{"formula": "GaP", "sg": "F-43m", "case": "recoiling P atom, 14.3 eV PKA bonded to 4 Ga, 144-atom supercell, 0 K, recoil along [0.75 0.4 1], 54° from the direction to a bonded neighbor, impact parameter 1.3 Å relative to the P atom 3.6 Å ahead, single trajectory", "xc": "r2SCAN molecular dynamics", "time to peak potential energy [fs]": 206.8, "PKA displacement at the potential energy maximum [Å]": 4.16, "d_min(Ga–Ga) reached in the cell [Å]": 2.20, "Ga–P distance of closest approach in the simulation cell [Å]": 1.99, "d_min(P–P) reached in the cell [Å]": 1.80}
{"formula": "VN", "sg": "P-6m2", "case": "vacancy-mediated Bi diffusion, N-site species + V_N pair, chemical-potential range cut off by elemental precipitation or spontaneous vacancies, stability against other compounds not imposed", "xc": "PBEsol on r2SCAN geometries", "remark": "the same calculation in r2SCAN missed its lab check; a structure wasn't relaxed in its final electronic state; an upper bound; diffusion in real samples may be far faster", "activation energy for diffusion including vacancy formation in the vanadium-rich limit [eV]": 4.56, "activation energy for diffusion including vacancy formation in the nitrogen-rich limit [eV]": 7.32}
{"formula": "a-In-Zn-O (cation ratio In:Zn = 2:1)", "case": "In atom (with a share of the trapped electrons; neighbours O at 2.07, 2.16, 2.26, 2.37 and 2.39 Å; nearest metal In at 2.94 Å; 6.71 Å from the defect) at an O vacancy holding one H (charge -1; as H on metal; the missing O was bonded to 3 In and 1 Zn; nearest metals In at 1.8 Å, In at 2.3 Å, Zn at 2.7 Å, In at 3.7 Å and In at 3.8 Å)", "xc": "DFT (r2SCAN)", "remark": "not checked against measurements; a learned potential made the glass; it may ionize in a larger cell; metals trap two of the electrons, and in HSE06 such forms are almost never as stable as charge +1; without the cell's charged background, about 0.2 eV higher per unit of positive charge; with the core hole its sign may differ", "In 1s binding energy shift in the initial-state approximation, relative to the In mean in the pristine film [eV]": 0.23, "initial-state ΔBE(In 1s) vs. the same atom without the defect [eV]": -0.08}
{"formula": "cyclo[C(CH2CH2)CHCHCHCH] adsorbed on Ir(100)", "xc": "r2SCAN+rVV10//rev-vdW-DF2", "remark": "the same calculation in rev-vdW-DF2 missed its lab check", "formation energy ΔE_f with respect to gaseous CH4 and H2 [eV]": 4.56}
{"formula": "an O vacancy near the interface of SiO2 on Si0.5Ge0.5(001) strained to Si", "case": "2.0 Å into the amorphous SiO2 from interface 1, total charge 0, reaction: Si-Si + HF → Si-F + H-Si", "xc": "r2SCAN+rVV10", "remark": "one path at one site in one model; an end point may not be fully relaxed; the path dips below its end; the products have a lower arrangement; not checked against measurements", "reaction energy [eV]": -0.58}
{"formula": "on Rh(100), the step Rh(cyclo-CH2CH2CHCHCH2CHCHCH)(a) → Rh(a) + cyclo-CH2CH2CHCHCH2CHCHCH(a)", "xc": "optB88-vdW//rev-vdW-DF2", "remark": "this method puts whole depositions too far uphill", "reaction energy relative to isolated adsorbed species, without coadsorbate interactions [eV]": -0.27}
{"formula": "galena (PbS)", "sg": "Fm-3m", "case": "I on S's site", "xc": "HSE06 + a hydrogenic model with r2SCAN's band mass", "remark": "spin-orbit coupling matters here, and is left out; this method missed its lab check", "ε(+/0) − E_v [eV]": 0.80, "E_c − ε(+/0) [eV]": 0.00}
{"formula": "gaseous Ni(CO)4", "case": "name: tetracarbonylnickel", "xc": "G0W0@ωB97X-D3(BJ)//ωB97X-D3(BJ)", "remark": "not checked against measurements", "binding energy of occupied level 7, counted from the highest, with levels of like energy grouped [eV]": 19.6, "binding energy of occupied level 8, counted from the highest, with levels of like energy grouped [eV]": 35.3}
{"formula": "otherwise hydrogen-terminated Si(001) 2x1 surface with rebonded SB-type steps", "case": "reaction Br* + H* → HBr(g) (recombinative desorption) at two neighbouring rebonded atoms at a step's foot (Ge-Br and Ge-H), A = 4.73 nm² per surface cell", "xc": "r2SCAN+rVV10", "remark": "a state with two lone dangling bonds may have a lower, spin-polarized form", "change in zero-point energy on reaction to the separated products [eV]": -0.07}
{"formula": "a-In-Ga-O (cation ratio In:Ga = 2:1)", "case": "O atom (bonded to 4 In; 3.55 Å from the defect) at an O vacancy holding one H (charge +1; as H on metal; the missing O was bonded to 1 In and 2 Ga; nearest metals In at 1.6 Å, Ga at 1.9 Å, Ga at 3.2 Å, In at 3.2 Å and Ga at 3.3 Å)", "xc": "DFT (r2SCAN)", "remark": "not checked against measurements; a learned potential made the glass; includes a lasting rearrangement of the glass; without the cell's charged background, about 0.2 eV higher per unit of positive charge; with the core hole its sign may differ", "O 1s binding energy shift in the initial-state approximation, relative to the O mean in the pristine film [eV]": 0.34, "initial-state ΔBE(O 1s) vs. the same atom without the defect [eV]": -0.06}
{"formula": "wurtzite GaN", "sg": "P63mc", "case": "F on N's site next to Mn on Ga's site, charge +2, spin 2, about Cs symmetry, nucleus: Ga with 4 N at 1.94 to 1.98 Å, 3.14 Å from the atom with the most spin, mean of 2 alike", "xc": "hybrid DFT (HSE06)", "remark": "the isotropic part lacks core polarization", "smallest-magnitude principal value of the ⁶⁹Ga hyperfine tensor [MHz]": 14.7, "middle principal value of A(⁶⁹Ga) by magnitude [MHz]": 15.1, "principal value of A(⁶⁹Ga) with the greatest magnitude [MHz]": 18.5}
{"formula": "Ti2N", "sg": "P42/mnm", "case": "B trapped at a vacancy of N, B next to 6 Ti, including the vacancy's formation, B taken from α-rhombohedral B, removed N referred to the pure element", "xc": "RPBE on rescaled r2SCAN geometries", "remark": "not checked against measurements", "E_sol (no ZPE) [eV]": 2.48}